- Sc3TiIn4 intermetallic (P4/mmm, #123): r2SCAN reflectivity at 450 nm 47 %, reflectivity at 550 nm 47 %, reflectivity at 633 nm 47 %, reflectivity at 650 nm 48 %
- Be4H7F (Pmn21, #31): HSE06 calculated direct band gap 7.26 eV, calculated SOC-corrected band gap 7.16 eV